Within PBE+D3(BJ), B2 LuAu (Pm-3m) (+3% biaxial strain in the (001) plane, other dimensions held) is found to have an average DOS within approximately ±0.2 eV of the Fermi level of 0.500 states/eV per atom, a mean Fermi velocity ⟨v$_{F}$⟩ of 6.960 10⁵ m/s and a mean biaxial stress (tension positive) of 6.120 GPa.
YScGa$_{2}$N$_{4}$ (P4mm) was studied in PET-OMat-S+D3(BJ) (machine-learned potential), where its wavenumber of the lowest-lying optical phonon at the Brillouin zone centre (negative if imaginary) equals -233.4 1/cm.